First-principles data

Q: What does ωB97M-V/SMD//B3LYP-D4 give for the third transition state in the aqueous cleavage of the Si-O bond of SiF3-OSi(OH)3 (a cluster model of SiO2) by NH3 (3 further explicit waters, etchant at 1 mol/L, associative path; at this point: 2 H transfers)?
A: The Wiberg bond order (WBO) of the silicon–oxygen bond to the leaving group is 0.58, the IAO-derived charge of the silicon center is 1.92 e and the charge of the departing O atom in the intrinsic atomic orbital basis is -1.03 e.

Q: What does ωB97M-V/SMD//B3LYP-D4 give for the first intermediate in the aqueous cleavage of the Si-O bond of SiF3-OSi(CH3)3 (a cluster model of a silylated oxide or low-k film) by acid hydrolysis with H3O⁺ (3 further explicit waters, etchant at 1 mol/L, associative path; at this point: adduct)?
A: The Wiberg bond order (WBO) of the silicon–oxygen bond to the leaving group is 0.72, the IAO-derived charge of the silicon center is 2.04 e and the charge of the departing O atom in the intrinsic atomic orbital basis is -1.00 e.

Task: estimate the ωB97M-V/SMD//B3LYP-D4 result for the fourth transition state in the aqueous cleavage of the Si-O bond of Si(NHSiH3)(OSiH3)(OH)-OSiH3 (a cluster model of silicon oxynitride) by water (3 further explicit waters, in pure water, associative path; at this point: Si-O breaks).
Answer: Wiberg bond order (WBO) of the silicon–oxygen bond to the leaving group 0.20, IAO-derived charge of the silicon center 1.85 e and charge of the departing O atom in the intrinsic atomic orbital basis -0.87 e

Task: estimate the ωB97M-V/SMD//B3LYP-D4 result for the first transition state in the aqueous cleavage of the Si-O bond of SiF3-OSi(OH)3 (a cluster model of SiO2) by HF with H3PO4 (3 further explicit waters, etchant at 1 mol/L, its parts already together, associative path; at this point: Si-F forms and H transfer).
Answer: Wiberg bond order (WBO) of the silicon–oxygen bond to the leaving group 0.76, IAO-derived charge of the silicon center 2.10 e, charge of the departing O atom in the intrinsic atomic orbital basis -1.02 e and WBI(Si–F, forming) 0.16

Q: What does ωB97M-V/SMD//B3LYP-D4 give for the fourth transition state in the aqueous cleavage of the Si-O bond of SiF3-OH by water (3 further explicit waters, in pure water, associative path; at this point: Si-O breaks)?
A: The Wiberg bond order (WBO) of the silicon–oxygen bond to the leaving group is 0.13, the IAO-derived charge of the silicon center is 2.09 e and the charge of the departing O atom in the intrinsic atomic orbital basis is -0.73 e.

Task: estimate the ωB97M-V/SMD//B3LYP-D4 result for the transition state in the aqueous cleavage of the Si-O bond of Si(CH3)2-O in the ring Si(CH3)2O(SiH2O)2 (a cluster model of a low-k organosilicate) by water (helped by H3PO4) (3 further explicit waters, etchant at 1 mol/L, direct path with no adduct; at this point: Si-O forms, Si-O breaks and 2 H transfers).
Answer: Wiberg bond order (WBO) of the silicon–oxygen bond to the leaving group 0.38, IAO-derived charge of the silicon center 1.64 e, charge of the departing O atom in the intrinsic atomic orbital basis -0.89 e and WBI(Si–O, forming) 0.34

Q: What does ωB97M-V/SMD//B3LYP-D4 give for the third transition state in the aqueous cleavage of the Si-O bond of Si(OH)2F-OSi(OH)3 (a cluster model of SiO2) by water (3 further explicit waters, in pure water, associative path; at this point: H transfer)?
A: The Wiberg bond order (WBO) of the silicon–oxygen bond to the leaving group is 0.42, the IAO-derived charge of the silicon center is 1.92 e and the charge of the departing O atom in the intrinsic atomic orbital basis is -0.92 e.

Task: estimate the ωB97M-V/SMD//B3LYP-D4 result for the first intermediate species in the splitting of the Si–O linkage of Si(OSiH3)F2–OSiH3 (a molecular cluster model of SiO2) by HF attack in water (4 further explicit waters, etchant at 1 mol/L, associative path; at this point: adduct).
Answer: Wiberg bond order (WBO) of the silicon–oxygen bond to the leaving group 0.66, IAO-derived charge of the silicon center 1.99 e and charge of the departing O atom in the intrinsic atomic orbital basis -1.00 e

Task: estimate the ωB97M-V/SMD//B3LYP-D4 result for the third transition state in the aqueous cleavage of the Si-O bond of Si(NH2)2(OH)-OSiH3 (a cluster model of silicon oxynitride) by HF with H3O⁺ (3 further explicit waters, etchant at 1 mol/L, its parts already together, associative path; at this point: Si-O forms).
Answer: Wiberg bond order (WBO) of the silicon–oxygen bond to the leaving group 0.67, IAO-derived charge of the silicon center 1.88 e, charge of the departing O atom in the intrinsic atomic orbital basis -1.03 e and WBI(Si–O, forming) 0.10

Task: estimate the ωB97M-V/SMD//B3LYP-D4 result for the second intermediate in the aqueous cleavage of the Si-O bond of Si(OH)3-OB(OH)3⁻ (a cluster model of borosilicate glass) by HF with H3O⁺ (3 further explicit waters, etchant at 1 mol/L, its parts already together, associative path; at this point: adduct).
Answer: Wiberg bond order (WBO) of the silicon–oxygen bond to the leaving group 0.73, IAO-derived charge of the silicon center 1.92 e, charge of the departing O atom in the intrinsic atomic orbital basis -0.90 e and new-bond Si–F Wiberg index 0.49

Task: estimate the ωB97M-V/SMD//B3LYP-D4 result for the first transition state in the aqueous cleavage of the Si-O bond of Si(OH)3-OSi(OH)3 (a cluster model of SiO2) by acid hydrolysis with H3O⁺ (3 further explicit waters, etchant at 1 mol/L, associative path; at this point: Si-O forms and H transfer).
Answer: Wiberg bond order (WBO) of the silicon–oxygen bond to the leaving group 0.44, IAO-derived charge of the silicon center 1.89 e, charge of the departing O atom in the intrinsic atomic orbital basis -0.88 e and WBI(Si–O, forming) 0.37

Task: estimate the ωB97M-V/SMD//B3LYP-D4 result for the first intermediate in the aqueous cleavage of the Si-O bond of Si(OH)3-OSiF3 (a cluster model of SiO2) by water (helped by H3PO4) (3 further explicit waters, etchant at 1 mol/L, associative path; at this point: adduct).
Answer: Wiberg bond order (WBO) of the silicon–oxygen bond to the leaving group 0.55, IAO-derived charge of the silicon center 1.90 e and charge of the departing O atom in the intrinsic atomic orbital basis -1.03 e

Task: estimate the ωB97M-V/SMD//B3LYP-D4 result for the first transition state in the aqueous cleavage of the Si-O bond of Si(CH2Cl)(OH)2-OSiH3 (a cluster model of a low-k film or a silane's monolayer) by HF with H3O⁺ (3 further explicit waters, etchant at 1 mol/L, its parts already together, associative path; at this point: Si-F forms and 3 H transfers).
Answer: Wiberg bond order (WBO) of the silicon–oxygen bond to the leaving group 0.75, IAO-derived charge of the silicon center 1.82 e, charge of the departing O atom in the intrinsic atomic orbital basis -1.00 e and WBI(Si–F, forming) 0.20

Task: estimate the ωB97M-V/SMD//B3LYP-D4 result for the second transition state in the aqueous cleavage of the Si-O bond of Si(OH)2-O in the ring Si(OH)2O(Si(OH)2O)3 (a cluster model of SiO2) by acid hydrolysis with H3O⁺ (3 further explicit waters, etchant at 1 mol/L, associative path; at this point: H transfer).
Answer: Wiberg bond order (WBO) of the silicon–oxygen bond to the leaving group 0.45, IAO-derived charge of the silicon center 1.89 e and charge of the departing O atom in the intrinsic atomic orbital basis -0.92 e

Q: What does ωB97M-V/SMD//B3LYP-D4 give for the second transition state in the aqueous cleavage of the Si-O bond of Si(OH)2(O⁻)-OSiH3 (a cluster model of SiO2 in an alkali) by F⁻ (3 further explicit waters, etchant at 1 mol/L, associative path; at this point: Si-O breaks) (remark: continuum solvation is poor at so high a charge)?
A: The Wiberg bond order (WBO) of the silicon–oxygen bond to the leaving group is 0.24, the IAO-derived charge of the silicon center is 1.87 e and the charge of the departing O atom in the intrinsic atomic orbital basis is -1.05 e.

Q: What does ωB97M-V/SMD//B3LYP-D4 give for the second transition state in the aqueous cleavage of the Si-O bond of Si(OH)2-O in the ring Si(OH)2O(Si(OH)2O)3 (a cluster model of SiO2) by water (helped by H3PO4) (3 further explicit waters, etchant at 1 mol/L, associative path; at this point: Si-O breaks and 3 H transfers)?
A: The Wiberg bond order (WBO) of the silicon–oxygen bond to the leaving group is 0.37, the IAO-derived charge of the silicon center is 1.90 e and the charge of the departing O atom in the intrinsic atomic orbital basis is -0.86 e.

Q: What does ωB97M-V/SMD//B3LYP-D4 give for the second transition state in the aqueous cleavage of the Si-O bond of Si(OSiH3)3-OSiH3 (a cluster model of SiO2) by HF2⁻ (3 further explicit waters, etchant at 1 mol/L, associative path; at this point: H transfer) (remark: the vibrations don't confirm a saddle)?
A: The Wiberg bond order (WBO) of the silicon–oxygen bond to the leaving group is 0.43, the IAO-derived charge of the silicon center is 1.90 e and the charge of the departing O atom in the intrinsic atomic orbital basis is -0.90 e.

Q: What does ωB97M-V/SMD//B3LYP-D4 give for the intermediate formed during Si–O scission of Si(OH)F2-OSi(OH)3 (SiO2 model cluster) by OH⁻ in water (3 further explicit waters, etchant at 1 mol/L, associative path; at this point: adduct)?
A: The Wiberg bond order (WBO) of the silicon–oxygen bond to the leaving group is 0.67, the IAO-derived charge of the silicon center is 1.95 e and the charge of the departing O atom in the intrinsic atomic orbital basis is -1.03 e.

Q: What does ωB97M-V/SMD//B3LYP-D4 give for the 2nd intermediate of Si-O scission in SiO2 wet etching (etchant NH3, water solvent, cluster model Si(OSiH3)3-OH) (3 further explicit waters, etchant at 1 mol/L, associative path; at this point: adduct)?
A: The Wiberg bond order (WBO) of the silicon–oxygen bond to the leaving group is 0.58, the IAO-derived charge of the silicon center is 1.80 e, the charge of the departing O atom in the intrinsic atomic orbital basis is -0.87 e and the new-bond Si–N Wiberg index is 0.43.

Task: estimate the ωB97M-V/SMD//B3LYP-D4 result for the intermediate in the aqueous cleavage of the Si-O bond of Si(OH)2-O in the ring Si(OH)2O(SiH2O)3 (a cluster model of SiO2) by HF with H3O⁺ (3 further explicit waters, etchant at 1 mol/L, its parts already together, associative path; at this point: adduct).
Answer: Wiberg bond order (WBO) of the silicon–oxygen bond to the leaving group 0.66, IAO-derived charge of the silicon center 1.92 e, charge of the departing O atom in the intrinsic atomic orbital basis -1.00 e and new-bond Si–F Wiberg index 0.49

Q: What does ωB97M-V/SMD//B3LYP-D4 give for the fifth transition state in the aqueous cleavage of the Si-O bond of SiF3-OSiF3 (a cluster model of SiO2) by HF2⁻ (3 further explicit waters, etchant at 1 mol/L, associative path; at this point: Si-O breaks and H transfer)?
A: The Wiberg bond order (WBO) of the silicon–oxygen bond to the leaving group is 0.04, the IAO-derived charge of the silicon center is 2.08 e and the charge of the departing O atom in the intrinsic atomic orbital basis is -0.94 e.

Q: What does ωB97M-V/SMD//B3LYP-D4 give for the first transition state in the aqueous cleavage of the Si-O bond of Si(OH)2F-OSiH3 (a cluster model of SiO2) by water (helped by NH4⁺) (3 further explicit waters, etchant at 1 mol/L, associative path; at this point: Si-O forms)?
A: The Wiberg bond order (WBO) of the silicon–oxygen bond to the leaving group is 0.72, the IAO-derived charge of the silicon center is 1.95 e, the charge of the departing O atom in the intrinsic atomic orbital basis is -1.02 e and the WBI(Si–O, forming) is 0.21.

Task: estimate the ωB97M-V/SMD//B3LYP-D4 result for the first intermediate in the aqueous cleavage of the Si-O bond of Si(OH)3-OB(OH)3⁻ (a cluster model of borosilicate glass) by water (3 further explicit waters, in pure water, associative path; at this point: adduct).
Answer: Wiberg bond order (WBO) of the silicon–oxygen bond to the leaving group 0.69, IAO-derived charge of the silicon center 1.85 e and charge of the departing O atom in the intrinsic atomic orbital basis -0.91 e

Q: What does ωB97M-V/SMD//B3LYP-D4 give for the first intermediate in the aqueous cleavage of the Si-O bond of SiF3-OB(OH)3⁻ (a cluster model of borosilicate glass) by F⁻ (3 further explicit waters, etchant at 1 mol/L, associative path; at this point: adduct) (remark: continuum solvation is poor at so high a charge)?
A: The Wiberg bond order (WBO) of the silicon–oxygen bond to the leaving group is 0.76, the IAO-derived charge of the silicon center is 2.02 e and the charge of the departing O atom in the intrinsic atomic orbital basis is -0.94 e.

Q: What does ωB97M-V/SMD//B3LYP-D4 give for the second transition state in the aqueous cleavage of the Si-O bond of Si(OH)2-O in the ring Si(OH)2O(SiH2O)4 (a cluster model of SiO2) by H3PO4 (3 further explicit waters, etchant at 1 mol/L, associative path; at this point: H transfer)?
A: The Wiberg bond order (WBO) of the silicon–oxygen bond to the leaving group is 0.43, the IAO-derived charge of the silicon center is 1.86 e and the charge of the departing O atom in the intrinsic atomic orbital basis is -0.90 e.

Q: What does ωB97M-V/SMD//B3LYP-D4 give for the first transition state in the aqueous cleavage of the Si-O bond of Si(OH)3-OH by acetic acid (3 further explicit waters, etchant at 1 mol/L, associative path; at this point: Si-O forms and H transfer)?
A: The Wiberg bond order (WBO) of the silicon–oxygen bond to the leaving group is 0.70, the IAO-derived charge of the silicon center is 1.90 e, the charge of the departing O atom in the intrinsic atomic orbital basis is -0.88 e and the WBI(Si–O, forming) is 0.36.

Q: What does ωB97M-V/SMD//B3LYP-D4 give for the fourth transition state in the aqueous cleavage of the Si-O bond of Si(OH)3-OTi(OH)3 (a cluster model of a silicate of Ti) by HF with H3O⁺ (3 further explicit waters, etchant at 1 mol/L, its parts already together, associative path; at this point: Si-O breaks and H transfer)?
A: The Wiberg bond order (WBO) of the silicon–oxygen bond to the leaving group is 0.40, the IAO-derived charge of the silicon center is 1.94 e and the charge of the departing O atom in the intrinsic atomic orbital basis is -0.79 e.

Task: estimate the ωB97M-V/SMD//B3LYP-D4 result for the second transition state in the aqueous cleavage of the Si-O bond of Si(OH)2-O in the ring Si(OH)2O(SiH2O)4 (a cluster model of SiO2) by HF2⁻ (3 further explicit waters, etchant at 1 mol/L, associative path; at this point: 2 H transfers).
Answer: Wiberg bond order (WBO) of the silicon–oxygen bond to the leaving group 0.37, IAO-derived charge of the silicon center 1.91 e and charge of the departing O atom in the intrinsic atomic orbital basis -0.90 e

Q: What does ωB97M-V/SMD//B3LYP-D4 give for the first transition state in the aqueous cleavage of the Si-O bond of Si(NHSiH3)(OSiH3)(OH)-OSiH3 (a cluster model of silicon oxynitride) by OH⁻ (3 further explicit waters, etchant at 1 mol/L, associative path; at this point: Si-O forms and H transfer)?
A: The Wiberg bond order (WBO) of the silicon–oxygen bond to the leaving group is 0.65, the IAO-derived charge of the silicon center is 1.85 e, the charge of the departing O atom in the intrinsic atomic orbital basis is -1.02 e and the WBI(Si–O, forming) is 0.15.

Q: What does ωB97M-V/SMD//B3LYP-D4 give for the second transition state in the aqueous cleavage of the Si-O bond of Si(CH=CH2)(OH)2-OSiH3 (a cluster model of a low-k film or a silane's monolayer) by F⁻ (3 further explicit waters, etchant at 1 mol/L, associative path; at this point: Si-O breaks)?
A: The Wiberg bond order (WBO) of the silicon–oxygen bond to the leaving group is 0.21, the IAO-derived charge of the silicon center is 1.84 e and the charge of the departing O atom in the intrinsic atomic orbital basis is -1.03 e.

Task: estimate the ωB97M-V/SMD//B3LYP-D4 result for the third transition state in the aqueous cleavage of the Si-O bond of Si(OH)3-OHf(OH)3 (a cluster model of a silicate of Hf) by OH⁻ (3 further explicit waters, etchant at 1 mol/L, associative path; at this point: Si-O breaks).
Answer: Wiberg bond order (WBO) of the silicon–oxygen bond to the leaving group 0.23, IAO-derived charge of the silicon center 1.89 e and charge of the departing O atom in the intrinsic atomic orbital basis -0.86 e

Task: estimate the ωB97M-V/SMD//B3LYP-D4 result for the first transition state in the aqueous cleavage of the Si-O bond of Si(OH)3-OH by water (3 further explicit waters, in pure water, associative path; at this point: Si-O forms).
Answer: Wiberg bond order (WBO) of the silicon–oxygen bond to the leaving group 0.68, IAO-derived charge of the silicon center 1.91 e, charge of the departing O atom in the intrinsic atomic orbital basis -0.94 e and WBI(Si–O, forming) 0.22